Simulation summary

[r2SCAN] B2GeHfO6 (space group R-3): main component V_zz of the EFG tensor at O = -5.78 ×10²¹ V/m², asymmetry parameter of the electric field gradient at O = 0.78, magnitude of e²qQ/h at the O site = 3.58 MHz, position of the highest-frequency peak in the oxygen NQR spectrum = 0.982 MHz
[r2SCAN] BaCu2GaGe (space group P4/nmm): main component V_zz of the EFG tensor at Ba = 1.77 ×10²¹ V/m², asymmetry parameter of the electric field gradient at Ba = 0.00, magnitude of e²qQ/h at the Ba site = 10.1 MHz, position of the highest-frequency peak in the barium NQR spectrum = 5.04 MHz, main component V_zz of the EFG tensor at Ga = -2.72 ×10²¹ V/m², asymmetry parameter of the electric field gradient at Ga = 0.00
[r2SCAN] Y7Te (space group Cmcm): main component V_zz of the EFG tensor at Te = -13.7 ×10²¹ V/m², asymmetry parameter of the electric field gradient at Te = 0.34
[r2SCAN] intermetallic TaZn2In (space group P4/mmm): main component V_zz of the EFG tensor at Ta = -6.08 ×10²¹ V/m², asymmetry parameter of the electric field gradient at Ta = 0.00, magnitude of e²qQ/h at the Ta site = 466 MHz, position of the highest-frequency peak in the tantalum NQR spectrum = 99.8 MHz, main component V_zz of the EFG tensor at Zn = 6.49 ×10²¹ V/m², asymmetry parameter of the electric field gradient at Zn = 0.20
[r2SCAN+rVV10] AuGeNaTe3 (space group P21/m): main component V_zz of the EFG tensor at Na = -0.57 ×10²¹ V/m², asymmetry parameter of the electric field gradient at Na = 0.15, magnitude of e²qQ/h at the Na site = 1.44 MHz, position of the highest-frequency peak in the sodium NQR spectrum = 0.724 MHz, main component V_zz of the EFG tensor at Ge = -4.82 ×10²¹ V/m², asymmetry parameter of the electric field gradient at Ge = 0.58
[r2SCAN] sodium cerium gallium sulfide NaCeGa4S8 (space group Fddd): main component V_zz of the EFG tensor at Na = 0.27 ×10²¹ V/m², asymmetry parameter of the electric field gradient at Na = 0.75, magnitude of e²qQ/h at the Na site = 0.678 MHz, position of the highest-frequency peak in the sodium NQR spectrum = 0.370 MHz
[r2SCAN] intermetallic Ti3Mn2Ga (space group P4/mmm): main component V_zz of the EFG tensor at Mn = 2.44 ×10²¹ V/m², asymmetry parameter of the electric field gradient at Mn = 0.00, magnitude of e²qQ/h at the Mn site = 19.5 MHz, position of the highest-frequency peak in the manganese NQR spectrum = 5.84 MHz, main component V_zz of the EFG tensor at Ga = -3.53 ×10²¹ V/m², asymmetry parameter of the electric field gradient at Ga = 0.00
[r2SCAN] B2CErRh2 (space group I4/mmm): main component V_zz of the EFG tensor at C = -2.80 ×10²¹ V/m², asymmetry parameter of the electric field gradient at C = 0.00
[r2SCAN] O6SnTeZn (space group P-31c): main component V_zz of the EFG tensor at Te = 0.25 ×10²¹ V/m², asymmetry parameter of the electric field gradient at Te = 0.00, main component V_zz of the EFG tensor at O = 12.6 ×10²¹ V/m², asymmetry parameter of the electric field gradient at O = 0.90, magnitude of e²qQ/h at the O site = 7.79 MHz, position of the highest-frequency peak in the oxygen NQR spectrum = 2.09 MHz
[r2SCAN] Y3PdCd3Ge2 (space group P-62m): main component V_zz of the EFG tensor at Cd = -7.30 ×10²¹ V/m², asymmetry parameter of the electric field gradient at Cd = 0.54, main component V_zz of the EFG tensor at Ge = -8.39 ×10²¹ V/m², asymmetry parameter of the electric field gradient at Ge = 0.00, magnitude of e²qQ/h at the Ge site = 39.8 MHz, position of the highest-frequency peak in the germanium NQR spectrum = 6.63 MHz
[r2SCAN+rVV10] AgBaSeTe2Y (space group C2/m): main component V_zz of the EFG tensor at Se = 6.51 ×10²¹ V/m², asymmetry parameter of the electric field gradient at Se = 0.81
[r2SCAN] strontium indium germanide Sr3In2Ge2 (space group Immm): main component V_zz of the EFG tensor at In = -2.59 ×10²¹ V/m², asymmetry parameter of the electric field gradient at In = 0.79, magnitude of e²qQ/h at the In site = 48.3 MHz, position of the highest-frequency peak in the indium NQR spectrum = 7.63 MHz, main component V_zz of the EFG tensor at Ge = -5.09 ×10²¹ V/m², asymmetry parameter of the electric field gradient at Ge = 0.11
[r2SCAN+U] NiO6RuSb (space group P-31c): main component V_zz of the EFG tensor at Ni = -0.46 ×10²¹ V/m², asymmetry parameter of the electric field gradient at Ni = 0.43, magnitude of e²qQ/h at the Ni site = 1.81 MHz, position of the highest-frequency peak in the nickel NQR spectrum = 0.931 MHz, main component V_zz of the EFG tensor at Ru = 1.98 ×10²¹ V/m², asymmetry parameter of the electric field gradient at Ru = 0.07
[r2SCAN] Ag3AsMo3O13 (space group P-1): main component V_zz of the EFG tensor at As = -5.59 ×10²¹ V/m², asymmetry parameter of the electric field gradient at As = 0.61, magnitude of e²qQ/h at the As site = 42.0 MHz, position of the highest-frequency peak in the arsenic NQR spectrum = 22.3 MHz
[r2SCAN] Na3LiZn2H8 (space group P-3m1): main component V_zz of the EFG tensor at Li = -0.031 ×10²¹ V/m², asymmetry parameter of the electric field gradient at Li = 0.00, magnitude of e²qQ/h at the Li site = 0.030 MHz, position of the highest-frequency peak in the lithium NQR spectrum = 0.015 MHz, main component V_zz of the EFG tensor at Zn = -4.13 ×10²¹ V/m², asymmetry parameter of the electric field gradient at Zn = 0.00
[r2SCAN+rVV10] YVS4 (space group P-1): main component V_zz of the EFG tensor at Y = 3.17 ×10²¹ V/m², asymmetry parameter of the electric field gradient at Y = 0.32, main component V_zz of the EFG tensor at V = -3.13 ×10²¹ V/m², asymmetry parameter of the electric field gradient at V = 0.53, magnitude of e²qQ/h at the V site = 3.93 MHz, position of the highest-frequency peak in the vanadium NQR spectrum = 0.818 MHz
[r2SCAN] chromium phosphide CrP4 (space group C2/c): main component V_zz of the EFG tensor at Cr = 7.02 ×10²¹ V/m², asymmetry parameter of the electric field gradient at Cr = 0.09, magnitude of e²qQ/h at the Cr site = 25.5 MHz, position of the highest-frequency peak in the chromium NQR spectrum = 12.7 MHz
[r2SCAN+U] manganese tin fluoride MnSn2F6 (space group C2/c): main component V_zz of the EFG tensor at Mn = -3.27 ×10²¹ V/m², asymmetry parameter of the electric field gradient at Mn = 0.86, magnitude of e²qQ/h at the Mn site = 26.1 MHz, position of the highest-frequency peak in the manganese NQR spectrum = 7.06 MHz, main component V_zz of the EFG tensor at Sn = -25.1 ×10²¹ V/m², asymmetry parameter of the electric field gradient at Sn = 0.17
[r2SCAN] strontium palladium indium germanide Sr2Pd3InGe4 (space group P-4m2): main component V_zz of the EFG tensor at Sr = 2.72 ×10²¹ V/m², asymmetry parameter of the electric field gradient at Sr = 0.54, magnitude of e²qQ/h at the Sr site = 20.0 MHz, position of the highest-frequency peak in the strontium NQR spectrum = 3.26 MHz, main component V_zz of the EFG tensor at In = -4.94 ×10²¹ V/m², asymmetry parameter of the electric field gradient at In = 0.00
[r2SCAN+rVV10] La3SbTe2 (space group Immm): main component V_zz of the EFG tensor at Sb = 2.67 ×10²¹ V/m², asymmetry parameter of the electric field gradient at Sb = 0.55, magnitude of e²qQ/h at the Sb site = 35.0 MHz, position of the highest-frequency peak in the antimony NQR spectrum = 9.98 MHz, main component V_zz of the EFG tensor at Te = -1.42 ×10²¹ V/m², asymmetry parameter of the electric field gradient at Te = 0.41
[r2SCAN+rVV10] Cl6GeMgTl2 (space group R-3): main component V_zz of the EFG tensor at Ge = 0.46 ×10²¹ V/m², asymmetry parameter of the electric field gradient at Ge = 0.00, magnitude of e²qQ/h at the Ge site = 2.18 MHz, position of the highest-frequency peak in the germanium NQR spectrum = 0.363 MHz, main component V_zz of the EFG tensor at Cl = 8.70 ×10²¹ V/m², asymmetry parameter of the electric field gradient at Cl = 0.05
[r2SCAN] intermetallic ZrAg2Zn (space group P4mm): main component V_zz of the EFG tensor at Zr = 3.66 ×10²¹ V/m², asymmetry parameter of the electric field gradient at Zr = 0.00, magnitude of e²qQ/h at the Zr site = 15.6 MHz, position of the highest-frequency peak in the zirconium NQR spectrum = 4.67 MHz, main component V_zz of the EFG tensor at Zn = -0.25 ×10²¹ V/m², asymmetry parameter of the electric field gradient at Zn = 0.00
[r2SCAN] intermetallic YCuSn (space group P63mc): main component V_zz of the EFG tensor at Sn = 7.59 ×10²¹ V/m², asymmetry parameter of the electric field gradient at Sn = 0.00
[r2SCAN] Y2NiRuZn (space group Imm2): main component V_zz of the EFG tensor at Ru = -10.7 ×10²¹ V/m², asymmetry parameter of the electric field gradient at Ru = 0.49, magnitude of e²qQ/h at the Ru site = 119 MHz, position of the highest-frequency peak in the ruthenium NQR spectrum = 34.1 MHz, main component V_zz of the EFG tensor at Zn = 8.19 ×10²¹ V/m², asymmetry parameter of the electric field gradient at Zn = 0.46
[r2SCAN] YCm4N5 (space group I4/m): main component V_zz of the EFG tensor at Y = 1.83 ×10²¹ V/m², asymmetry parameter of the electric field gradient at Y = 0.00
[r2SCAN] Y2NbRu5B2 (space group P4/mbm): main component V_zz of the EFG tensor at Y = 10.6 ×10²¹ V/m², asymmetry parameter of the electric field gradient at Y = 0.32, main component V_zz of the EFG tensor at Nb = -5.15 ×10²¹ V/m², asymmetry parameter of the electric field gradient at Nb = 0.00, magnitude of e²qQ/h at the Nb site = 39.9 MHz, position of the highest-frequency peak in the niobium NQR spectrum = 6.64 MHz
[r2SCAN] C2InSV4 (space group P-6m2): main component V_zz of the EFG tensor at In = -20.3 ×10²¹ V/m², asymmetry parameter of the electric field gradient at In = 0.00, magnitude of e²qQ/h at the In site = 379 MHz, position of the highest-frequency peak in the indium NQR spectrum = 63.1 MHz, main component V_zz of the EFG tensor at C = 0.39 ×10²¹ V/m², asymmetry parameter of the electric field gradient at C = 0.00
[r2SCAN] Y2GaSi2 (space group Immm): main component V_zz of the EFG tensor at Si = -4.09 ×10²¹ V/m², asymmetry parameter of the electric field gradient at Si = 0.68
[r2SCAN+rVV10] C22H16O (space group P-1): main component V_zz of the EFG tensor at O = -17.1 ×10²¹ V/m², asymmetry parameter of the electric field gradient at O = 0.14, magnitude of e²qQ/h at the O site = 10.6 MHz, position of the highest-frequency peak in the oxygen NQR spectrum = 3.15 MHz
[r2SCAN] BSiTa4 (space group P4/mcc): main component V_zz of the EFG tensor at B = 1.19 ×10²¹ V/m², asymmetry parameter of the electric field gradient at B = 0.00, magnitude of e²qQ/h at the B site = 1.16 MHz, position of the highest-frequency peak in the boron NQR spectrum = 0.582 MHz
[r2SCAN] thorium osmium silicide ThOsSi3 (space group I4mm): main component V_zz of the EFG tensor at Th = 6.03 ×10²¹ V/m², asymmetry parameter of the electric field gradient at Th = 0.00, magnitude of e²qQ/h at the Th site = 454 MHz, position of the highest-frequency peak in the thorium NQR spectrum = 136 MHz
[r2SCAN] TlCoMnSe3 (space group P21/m): main component V_zz of the EFG tensor at Mn = 1.63 ×10²¹ V/m², asymmetry parameter of the electric field gradient at Mn = 0.57, magnitude of e²qQ/h at the Mn site = 13.0 MHz, position of the highest-frequency peak in the manganese NQR spectrum = 3.70 MHz